First-principles data

## LaCo2Al9 (I41/amd)
r2SCAN results
net magnetic moment: 0.0 μB per atom

## Hf2TiSi4SbSe (Amm2)
r2SCAN results
net magnetic moment: 0.0 μB per atom